{"formula": "an O vacancy with added Cl near the interface of amorphous SiO2 on amorphous InGaZnO4", "case": "1.6 Å into the amorphous SiO2 from interface 1", "xc": "HISS", "remark": "one site in one model; includes a wider rearrangement of the stack; not checked against measurements", "E_bind of Cl (isolated-atom reference, positive = stable against loss of the atom), E_F at the amorphous InGaZnO4 VBM [eV]": 0.43, "E_b(Cl) at E_F = midgap of a-InGaZnO4 (vs. free Cl atom, E_b > 0 means bound) [eV]": 2.21, "energy released on binding a free Cl atom, with the Fermi level at the conduction-band minimum of amorphous InGaZnO4 [eV]": 3.98}
{"formula": "an O vacancy with added Cl near the interface of amorphous HfO2 on amorphous In2O3", "case": "6.5 Å into the amorphous In2O3 from interface 1", "xc": "r2SCAN", "remark": "one site in one model; a lower structure may be missing; not checked against measurements", "E_bind of Cl (isolated-atom reference, positive = stable against loss of the atom), E_F at the amorphous In2O3 VBM [eV]": 2.42, "E_b(Cl) at E_F = midgap of a-In2O3 (vs. free Cl atom, E_b > 0 means bound) [eV]": 2.98, "energy released on binding a free Cl atom, with the Fermi level at the conduction-band minimum of amorphous In2O3 [eV]": 3.54}